First-principles data

Within r2SCAN meta-GGA, Y2CuIn8 (space group P4/mmm) is found to have a volume-specific absorption cross-section σ_abs/V of a small sphere in H₂O (400–700 nm) of 12 μm²/μm³ and a volume-specific absorption cross-section σ_abs/V of a small sphere in H₂O (700–1350 nm) of 3.5 μm²/μm³. Within r2SCAN meta-GGA, Li7Sn2 (space group Cmmm) is found to have a volume-specific absorption cross-section σ_abs/V of a small sphere in H₂O (400–700 nm) of 15 μm²/μm³ and a volume-specific absorption cross-section σ_abs/V of a small sphere in H₂O (700–1350 nm) of 4.7 μm²/μm³. Within r2SCAN meta-GGA, Zr4InSiC2 (space group P-6m2) is found to have a volume-specific absorption cross-section σ_abs/V of a small sphere in H₂O (400–700 nm) of 16 μm²/μm³ and a volume-specific absorption cross-section σ_abs/V of a small sphere in H₂O (700–1350 nm) of 5.3 μm²/μm³. Within r2SCAN meta-GGA, LaCuSb (space group P-6m2) is found to have a volume-specific absorption cross-section σ_abs/V of a small sphere in H₂O (400–700 nm) of 13 μm²/μm³ and a volume-specific absorption cross-section σ_abs/V of a small sphere in H₂O (700–1350 nm) of 2.9 μm²/μm³.